reaction Ni(iPr-dad)2(g) + 1/2 [Al(N(CH3)2)3]2(g) → NiAl(s) + 2 iPr-dad(g) + 3/2 HN(CH3)2(g) + 3/2 CH3NCH2(g), iPr-dad: 1,4-diisopropyl-1,4-diazabutadiene | ωB97M-V with measured sublimation enthalpies and rev-vdW-DF2's formation energy of the solid (remark: this method missed its lab check) | reaction enthalpy at 298 K 2.51 eV
reaction Co(CO)3(NO)(g) → Co(s) + 3 CO(g) + NO(g) | ωB97M(2) with measured sublimation enthalpies (remark: the same calculation in ωB97M-V missed its lab check) | reaction enthalpy at 298 K 4.28 eV
reaction Ti(CH3)2Cp2(g) + SiH4(g) → TiSi(s) + 16/7 CpH(g) + 2 H2(g) + 4/7 CH4(g) | ωB97M(2) with measured sublimation enthalpies and rev-vdW-DF2's formation energy of the solid (remark: the same calculation in ωB97M-V missed its lab check) | reaction enthalpy at 298 K 0.46 eV
reaction 1/2 [NiCl2]2(g) + chd(g) → Ni(s) + C6H6(g) + 2 HCl(g), chd: 1,3-cyclohexadiene | ωB97M-V with measured sublimation enthalpies (remark: this method missed its lab check) | reaction enthalpy at 298 K -0.81 eV
reaction of MoF6(g) with 7/2 SiH2I2(g) to give MoSi2(s), 3/2 SiF4(g) and 7 HI(g) | CCSD(T) with measured sublimation enthalpies and rev-vdW-DF2's formation energy of the solid | reaction enthalpy at 298 K -6.78 eV
reaction 5 Ti(CH3)Cl3(g) + 18 SiH3N(CH3)2(g) → Ti5Si3(s) + 18 CH3NCH2(g) + 15 SiH3Cl(g) + 11 H2(g) + 5 CH4(g) | ωB97M-V with measured sublimation enthalpies and rev-vdW-DF2's formation energy of the solid (remark: this method missed its lab check) | reaction enthalpy at 298 K 17.98 eV
the reaction Ru(CH2CHCHCH2)(PhEt)(g) + 26/3 O3(g) → Ru(s) + 12 CO2(g) + 6 H2(g) + 2 H2O(g), PhEt: ethylbenzene | CCSD(T) with measured sublimation enthalpies | reaction enthalpy at 298 K -69.12 eV
reaction of CoH(PF3)4(g) with 4 SiH3Cl(g) to give CoSi2(s), 4 PF3(g), 2 SiCl2(g) and 13/2 H2(g) | ωB97M-V with measured sublimation enthalpies and rev-vdW-DF2's formation energy of the solid (remark: this method missed its lab check) | reaction enthalpy at 298 K 1.84 eV
reaction 2 Ni(iPr-dad)2(g) + SiHCl3(g) + 13 H2(g) → Ni2Si(s) + 16 C2H4(g) + 3 HCl(g) + 8 NH3(g), iPr-dad: 1,4-diisopropyl-1,4-diazabutadiene | ωB97M(2) with measured sublimation enthalpies and rev-vdW-DF2's formation energy of the solid (remark: the same calculation in ωB97M-V missed its lab check) | reaction enthalpy at 298 K 5.88 eV
reaction Mo(PhEt)2(g) + 8 HCOOH(g) → Mo(s) + PhEt(g) + 16 CO(g) + 13 H2(g), PhEt: ethylbenzene | CCSD(T) with measured sublimation enthalpies | reaction enthalpy at 298 K 10.88 eV
reaction Ti(N(CH3)2)3Cp(g) + 4 SiH2I2(g) → TiSi2(s) + CpH(g) + 2 SiI4(g) + 3 CH3NCH2(g) + 5 H2(g) | ωB97M(2) with measured sublimation enthalpies and rev-vdW-DF2's formation energy of the solid (remark: the same calculation in ωB97M-V missed its lab check) | reaction enthalpy at 298 K 3.40 eV
reaction Rh(MeCp)(chd)(g) + 12 O2(g) → Rh(s) + 12 CO2(g) + 15/2 H2(g), chd: 1,3-cyclohexadiene | ωB97M(2) with measured sublimation enthalpies (remark: the same calculation in ωB97M-V missed its lab check) | reaction enthalpy at 298 K -49.87 eV